Computed values

1. HfZrSe2Te2 in P3m1: optB88-vdW N(E) within ~0.4 eV of EF 0.181 states/eV per atom
2. barium-I: r2SCAN N(E) within ~0.4 eV of EF 1.413 states/eV per atom, G_VRH 6.06 GPa, VRH-averaged elastic modulus E 14.70 GPa, C11 12.91 GPa, C12 6.37 GPa, C44 9.14 GPa [experimental value: shear modulus 4.86 GPa, Young's modulus 13 GPa (bcc), C11 12.6 GPa (single crystal), C12 8 GPa (single crystal), C44 9.5 GPa (single crystal)]
3. GaBSb2 in R3m: PBEsol N(E) within ~0.4 eV of EF 0.093 states/eV per atom
4. AlGa4N3P2 in R3m, Si_N center (next to 1 Al and 3 Ga), 16.7% Si-doped: r2SCAN+D3(BJ) N(E) within ~0.4 eV of EF 0.078 states/eV per atom